Simulation summary

Task: estimate the r2SCAN+rVV10 result for the reaction O-VCl3* + H2O → O-VCl2(OH)* + HCl (co-reactant's ligand exchange; following O-H* + VCl4 → O-VCl3* + HCl; the grafted V is bonded to one O and one OH of the surface) on SiO2(101) surface (α-cristobalite) bearing 4.9 OH/nm² as single silanols (1.63 nm² surface cell) (remark: this method missed its lab check on barriers).
Answer: activation barrier relative to the adsorbed state 0.78 eV, saddle-point energy relative to the separated reactants -0.29 eV, activation energy of the reverse reaction starting from the adsorbed products 0.08 eV and energetic span of the reaction path, desorption included (largest rise from any state to a later one) 1.18 eV